DFT results

crystal  space group  case  theory  result
BaMg5As4  P-3m1  -  DFT-r2SCAN  pressure coefficient dω/dp of the highest optical phonon 4.7 cm-1/GPa; γi of the highest-frequency mode 0.87; minimum mode Grüneisen parameter for frequencies at or above 50 cm-1 0.87; B0 54 GPa
La2Ti3O9  P-1, #2  valence-band holes  HSE06 + SOC  thermopower at room temperature for a doping level of 1e+18 cm⁻³ 683 μV/K; thermopower at room temperature for a doping level of 1e+19 cm⁻³ 485 μV/K; thermopower at room temperature for a doping level of 1e+20 cm⁻³ 288 μV/K; thermopower at room temperature for a doping level of 1e+21 cm⁻³ 101 μV/K
Co3O2F4  P21/c, #14  300 K  r2SCAN+U  lattice thermal conductivity along the a axis 6.2 W/m-K; lattice thermal conductivity along [010] 6.4 W/m-K; lattice thermal conductivity κl in the c direction 8.9 W/m-K
Cu2CrS4  P-42m, #111  -  r2SCAN+rVV10  rms vibrational amplitude of copper along a single axis at T = 0 K 0.049 Å; rms vibrational amplitude of chromium along a single axis at T = 0 K 0.040 Å; rms vibrational amplitude of sulfur along a single axis at T = 0 K 0.053 Å